Simulation summary

Calculations on the abstraction MoO2Cl2(g) + CH3(g) → MoO2Cl(g) + CH3Cl(g) with ωB97M-V//ωB97X-D3(BJ) (remark: this method missed its lab check on activation energies) yield an enthalpy of activation at 298 K (doublet pathway, from separated reactants) of 60.9 kJ mol⁻¹.
Calculations on the complex formed by a N-for-O substitution and the O vacancy (N_O–V_O) in IGZO in #10 (Ga and Zn ordered in rows, charge 0, spin 1/2, on the O site with 2 Ga and 2 Zn at a mean 1.99 Å and the O site with 2 Ga and 2 Zn at a mean 2.03 Å, about C1 symmetry, nucleus: In with 6 O at 2.14 to 2.22 Å, 3.6 Å from the atom with the most spin) with HSE06 (remark: this charge is never the stable one) yield a local spin population from Voronoi analysis of 0.004 electrons, a local s-channel spin population (PAW-sphere projection) of 0.002 electrons, a site-projected net spin of p character (PAW sphere) of 0.001 electrons and an atomic d spin population ρd (PAW sphere) of 0.001 electrons.
Calculations on a Ge-for-N substitution (Ge_N) in β-silicon nitride in #176 (charge -2, spin 1/2, on the N site with 3 Si at a mean 1.74 Å, about Cs symmetry, nucleus: Si with 4 N at 1.72 to 1.74 Å, 4.54 Å from the atom with the most spin) with PBEsol on HSE06 geometries (remark: this charge is never the stable one) yield a local spin population from Voronoi analysis of 0.020 electrons.
With r2SCAN, we obtain for the complex formed by a P-for-C substitution and an interstitial O atom (P_C–O_i) in 4H-silicon carbide (4H polytype, charge -1, Cs symmetry, local vibrational mode: the only one found about its light atoms, mainly a stretch of Si-O) (remark: the structure may be metastable in r2SCAN) a Δω_harm (¹⁶O → ¹⁸O at the defect O) of -21.4 cm⁻¹ and an isotope shift of the harmonic wavenumber (¹³C in place of ¹²C at a nearby C) of -6.0 cm-1.
Calculations on Ti(N(CH3)2)Cp adsorbed on Al-terminated Al3Ti(110) with rev-vdW-DF2 yield a shortest bond from adsorbate Ti to surface Ti of 2.82 Å, a nearest surface Al distance from adsorbate Ti of 2.84 Å, a nearest surface Al distance from adsorbate N of 1.98 Å, an intramolecular Ti–N bond length of the adsorbed species of 2.16 Å, an intramolecular C–N bond length of the adsorbed species of 1.47 Å and a longest Ti–C bond in the adsorbed species of 2.44 Å.
Calculations on the reaction Ir(acac)(CO)2* → Ir(CH3C(O)CC(CH3)O)(CO)2* + H* on Ir(111) precovered with 5.6 CO per nm² (1.61 nm² cell, acac: acetylacetonate) with rev-vdW-DF2 (remark: this method missed its lab check on clean surfaces' barriers; the clean surface's cell may differ in width) yield a ΔΔE_TS (covered − clean, each vs. gas phase) of 1.00 eV.
With transition-state theory on rev-vdW-DF2//r2SCAN+rVV10, we obtain for the reaction MoCl5 → MoCl4* + Cl* at a full inhibitor layer of pentanenitrile (bound by BuCN → C5H8N* + ½ H2; 2.6 per nm²), less one molecule per cell, on bare Mo(110) (1.54 nm² cell, gas at 10 Pa) (remark: not checked against measurements; the product can fall back, so it assumes a further step that takes 1 s; with estimated vibrations) a log10 of the net rate per site in s⁻¹ at 250 °C, for this reaction in the absence of competing ones of 1.4, a log10 of the net rate per site in s⁻¹ at 400 °C, for this reaction in the absence of competing ones of 1.1 and a log10 of the net rate per site in s⁻¹ at 550 °C, for this reaction in the absence of competing ones of 0.9.
Calculations on polar orthorhombic (Pca21) ZrO2 (clamped to the polar phase's (001) plane at -1% biaxial strain, in its own lowest orientation) with HSE06 on r2SCAN+rVV10 geometries (remark: not checked against measurements) yield a calculated VBM–CBM gap of 5.51 eV.
Calculations on gaseous PdF3 (name: palladium trifluoride) with ωB97X-D3(BJ) yield a Pd partial atomic charge (Hirshfeld) of 0.96 e, a lowest Hirshfeld (stockholder) charge at any one fluorine centre of -0.32 e, a most positive stockholder (Hirshfeld) charge of any F atom of -0.31 e, a net Hirshfeld spin population at the Pd site of 0.68, a minimum stockholder (Hirshfeld) spin population at an individual F atom of -0.01 and a highest F Hirshfeld spin population of 0.17.
Calculations on the etch step (*Si)(*SiH)2SiF + HF(g) → (*SiH)2SiF2 + *SiH (HF breaking the Si-Si back bond) on Si(110) surface with each topmost Si atom bonded to one H atom (1.25 nm² cell) with r2SCAN+rVV10 (remark: not checked against measurements) yield a reactant adsorption energy (negative if bound) of -0.30 eV and an energy of reaction (infinitely separated reactants to product) of -1.01 eV.
Calculations on an S atom (bonded to H and C, and to Hf of the surface; donating an H bond to O) of intact adsorbed EtSH on bare monoclinic HfO2(-111) (coverage 0.76 per nm²) with PBEsol ΔSCF on r2SCAN+rVV10 geometries (remark: not checked against measurements; at best metastable, as a reacted form is lower) yield a S 2p3/2 BE shift from S bonded to H and C in ethyl mercaptan vapor of -0.82 eV.
With r2SCAN, we obtain for an interstitial H atom (H_i) in hafnium in #194 (most stable site, H next to 4 Hf) a H vibrational energy ħω (lowest of three modes, frozen host lattice) of 142 meV, a second-lowest of the three local vibrational mode energies of H (host atoms fixed) of 164 meV and a highest H vibrational frequency ħω in the rigid-lattice approximation of 164 meV.
With r2SCAN ΔSCF on r2SCAN+rVV10 geometries, we obtain for a surface Ru atom (bonded to 9 Ru, and to N of the adsorbate; 0.1 Å above the adsorbate-free surface's top heavy atom; one of 3 alike) beside the adsorbed product of the step NMe2* → NMe* + CH3* (earlier: NMe2 is adsorbed alone) on pristine Ru(0001) (coverage 0.99 per nm²) (remark: its lab check passed, but had no case like this; the product may have lower forms) an EB(Ru 3d5/2) (EF = 0, calibrated to one experimental line) of 279.90 eV, a XPS chemical shift of Ru 3d5/2 from the substrate component of -0.10 eV, an initial-state contribution to the substrate-referenced ruthenium 3d5/2 binding-energy shift of -0.04 eV and a relaxation contribution to the Ru 3d5/2 chemical shift with respect to the substrate peak of -0.06 eV.
With PBE0-D3(BJ)//ωB97X-D3(BJ), we obtain for e + IrO2I2 → O + IrOI2+ + 2e (dissociative ionization, gas phase) (remark: not checked against measurements; a ground state's spin is unsure) a thermochemical onset at 0 K of 12.17 eV.
Calculations on the etch step (*O)3Si(CH3) + HCl(g) → (*O)3SiCl + CH4(g) (HCl replacing CH3) on amorphous SiO2 with 4.1 Si-CH3 per nm² (at the Si that starts bonded to O at 1.61, O at 1.64, O at 1.66 and C at 1.84 Å, whose 1.84 Å bond breaks, 1.45 nm² cell) with rev-vdW-DF2//r2SCAN+rVV10 (remark: r2SCAN+rVV10 missed its lab check on barriers; may include the release of crowding strain; one patch of a glass that a learned potential made; one site of one small amorphous model) yield an intrinsic activation barrier (referenced to the adsorbed reactants) of 2.14 eV, a saddle-point energy relative to the separated-reactant asymptote of 1.77 eV and a reverse barrier from the adsorbed products of 2.94 eV.
With r2SCAN+rVV10, we obtain for interfacial S in the Cu(111)/two-layer graphene coincidence supercell (one solute atom per 0.66 nm², matched at 12:13 surface cells, rotated by 16.1°, graphene strained by -1.5% and -1.5%) (remark: not checked against measurements; an idealized interface, with no sites tried inside the graphene) a free-surface segregation energy from a substitutional site in bulk Cu (negative if bound) (solute on the graphene fracture surface) of 2.03 eV.
Calculations on an O atom (neighbours Ga at 1.82 Å (which has 4 O), Ga at 1.85 Å (4 O), In at 2.07 Å (5 O); 2.33 Å from the defect) at an O vacancy (charge +2; the missing O was bonded to 2 In, 1 Ga and 1 Zn; nearest metals Ga at 2.0 Å, In at 2.1 Å, In at 2.5 Å, Zn at 2.6 Å and Zn at 3.2 Å) in amorphous 4:2:3 indium-gallium-zinc oxide (1 eV broadening, energy scale calibrated to ZnO's measured peak) with r2SCAN with a full core hole (remark: such values missed their lab check; a learned potential made the glass) yield an O K-edge absorption threshold (taken at a cross-section of 0.25 Mb) of 532.46 eV, an E_centroid (O K-edge XAS, 528–548 eV) of 539.00 eV and a photon energy hν of the single maximum in the O K-edge photoabsorption cross-section of 534.9 eV.
With transition-state theory on r2SCAN+rVV10, we obtain for the reaction C2H2N3* + H* → triazole at a full inhibitor layer of 1,2,4-triazole (bound by triazole + OH* → C2H2N3* + H2O; 2.7 per nm²) on amorphous Al2O3 with 7.2 OH per 100 Å² of surface (1.11 nm² cell) (remark: this method missed its lab check on layers' densities and losses; one patch of a glass that a learned potential made; the slab has a lower form; with estimated vibrations) a log10 of the net rate per site in s⁻¹ at 150 °C, for this reaction in the absence of competing ones of -16.6, a log10 of the net rate per site in s⁻¹ at 250 °C, for this reaction in the absence of competing ones of -10.1, a log10 of the net rate per site in s⁻¹ at 350 °C, for this reaction in the absence of competing ones of -5.8 and a log10 of the net rate per site in s⁻¹ at 450 °C, for this reaction in the absence of competing ones of -2.8.
With PBEsol, we obtain for wurtzite AlN with Mg on 12.5% of the cation sites and Ge on 12.5% of the cation sites (stress-free, one quasi-random Al36Mg6Ge6N48 cell) a static dielectric constant perpendicular to c at fixed strain of 8.72 and an ε33^S (static) of 10.16.
Calculations on gaseous TaCl4(NEtMe) (name: tetrachloro(ethylmethylamido)tantalum) with B2GP-PLYP-D3(BJ)//ωB97X-D3(BJ) (remark: not checked against measurements) yield a vertical ionization potential of 9.71 eV, an E(neutral) − E(anion) with both at the neutral equilibrium geometry of 1.55 eV, an EA_ad of 1.84 eV and a vertical detachment energy (VDE) of the anion of 2.19 eV.
With rev-vdW-DF2 on r2SCAN+rVV10 geometries, we obtain for the reaction Si-N + H2 → Si-H + H-N of one molecule with one Si-N bond in amorphous SiBCN with 8% H (modelled as Si28B24N54C8H10) (at one 1.82 Å bond picked for a low transition state, with the attacked Si bonded to 4 N, and the leaving N to 1 B and 2 Si at angles of 78° and 136° to the bond) (remark: the same calculation in r2SCAN+rVV10 missed its lab check on reaction energies; the glass is a bond-switching model; other bonds change too; this glass's gap and easiest reactions may be those of defects; the molecule splits at another bond first) an energy change on reaction, starting from the free gas and the gas-free glass (negative when favoured) of 0.50 eV.
With PBEsol on rescaled r2SCAN geometries, we obtain for H at a vacancy trap on the Al sublattice of scandium trialuminide in #221 (remark: not checked against measurements) a base-10 logarithm of the number of vacancies per host atom needed to bind half of the hydrogen atoms at 100 °C of -8.8, a base-10 logarithm of the number of vacancies per host atom needed to bind half of the hydrogen atoms at 400 °C of -5.1 and a base-10 logarithm of the number of vacancies per host atom needed to bind half of the hydrogen atoms at 800 °C of -3.4.
With r2SCAN-D4//ωB97X-D3(BJ), we obtain for the gas-phase ion-pair formation e⁻ + FeCp(SiH3)(CO)2 → Fe(SiH3)(CO)2⁺ + Cp⁻ + e⁻ (remark: not checked against measurements; the double hybrid and the other functionals disagree) a thermochemical onset at 0 K of 10.26 eV.
With r2SCAN+rVV10, we obtain for perovskite SrTiO3 with 1 Sr replaced by La and 1 Ti by Al in a supercell of 4 formula units (lowest arrangement found, (001) film at -1% biaxial strain, space group P2, pseudocubic axes a ≤ b) (remark: this method missed its lab check; for one orientation of the dopants; r2SCAN+rVV10 missed a lab check of how strain shifts anatase's soft mode; omits the quantum motion that keeps real SrTiO3 non-polar) an a-axis soft-mode frequency of 98 cm⁻¹, a soft-mode frequency along the b axis of 60 cm⁻¹, a frequency of the c-polarised soft phonon of 150 cm⁻¹, a fractional soft-mode contribution to ε_ion along a of 0.16, a soft-mode share of the b-axis lattice permittivity of 0.12 and a soft-mode fraction of the ionic dielectric tensor component ε_ion,cc of 0.28.
Calculations on the gas-phase dissociative electron attachment e⁻ + Hf(NMe2)3 → Hf(NMe2)2⁻ + NMe2 with B2GP-PLYP-D3(BJ)//ωB97X-D3(BJ) (remark: not checked against measurements) yield a thermochemical onset at 0 K of 3.85 eV.
Calculations on a germanium vacancy close to the interface between SiO2 and Si0.75Ge0.25(001) strained to the Si lattice constant (0.5 Å into the Si0.75Ge0.25 from interface 1, at a site bonded to 1 Ge + 3 Si) with HSE06 (remark: one site in one model) yield a spin-only total magnetic moment of the supercell, charge state -1 of 1 μ_B, a R_min(Si-Si) across the vacancy (charge -1) of 2.50 Å and a highest Hirshfeld atomic spin density, on Si, q = -1 of 0.23 μ_B.
Calculations on (cyclopentadienyl)tris(dimethylamido)hafnium adsorbed on a full inhibitor layer of bis(dimethylamino)dimethylsilane (bound by SiMe2(NMe2)2 → SiC4H12N* + C2H6N*; 1.3 per nm²), less one molecule per cell, on bare W(110) surface (1.48 nm² cell, gas at 10 Pa) with transition-state theory on r2SCAN+rVV10 (remark: not checked against measurements; with estimated vibrations) yield a log10(θ) at adsorption-desorption equilibrium for the intact molecule, 250 °C, reactions ignored of 0.0.
Calculations on an In atom (bonded to 5 O and 1 H; to 5 O without the defect; 2.06 Å from the defect) at an O vacancy holding two H (charge 0; as two H on metals; the missing O was bonded to 3 In; nearest metals In at 2.0 Å, In at 2.1 Å, In at 2.3 Å, In at 2.8 Å and In at 3.3 Å) in a-In-Zn-O (cation ratio In:Zn = 5:1) with LAK on r2SCAN geometries (remark: such values missed their lab check, which had only other elements; a learned potential made the glass) yield a ¹¹⁵In quadrupole coupling C_Q (eQV_zz/h) of 65 MHz.
With B2GP-PLYP-D3(BJ)//ωB97X-D3(BJ), we obtain for the gas-phase ion-pair formation e⁻ + RuCp(SiH3)(CO) → RuCp(SiH3)⁻ + CO⁺ + e⁻ (remark: not checked against measurements; a ground state's spin is unsure; spin-contaminated) a thermochemical onset at 0 K of 16.22 eV.
Calculations on a shorted capacitor of tetragonal (P4mm) PbTiO3 (001) between Pt(001) electrodes (17 cation planes thick, ending in PbO, fcc Pt strained to fit the film, abrupt single-domain model, with Sr in place of all the outermost cations at its top interface, polarized toward the top interface) with HSE06 band edges on the r2SCAN+rVV10 line-up (remark: this method missed its lab check; carriers spilled into the film in r2SCAN+rVV10, so barriers and fields reflect a pinned band edge, not the interface) yield an electron Schottky barrier height with polarization pointing away from the interface of 1.60 eV, an electron Schottky barrier height with polarization pointing toward the interface of 0.16 eV, a Φp (P pointing away from the interface) of 1.27 eV and a p-type Schottky barrier with polarisation pointing towards the interface of 2.71 eV.
With DD-r2SCAN, we obtain for the complex formed by a N-for-O substitution and an interstitial H atom (N_O–H_i) in argutite (germanium dioxide) (in its lowest form at each charge) (remark: not checked against measurements) an Ω_rel at q = 0 of 3.3 Å^3, a biaxial strain coefficient of the formation energy, (001) plane, tensile strain positive, charge state q = 0 of -80 meV/%, a strain sensitivity of the defect formation energy under [100] uniaxial tensile stress, signed minimum over orientations (q = 0) of -59 meV/% and a strain sensitivity of the defect formation energy under [100] uniaxial tensile stress, signed maximum over orientations (q = 0) of 17 meV/%.
With ωB97M-V//ωB97X-D3(BJ), we obtain for gaseous SiF2BrI (name: bromodifluoroiodosilane) an energy change of the cation on relaxation from the neutral geometry of -0.35 eV.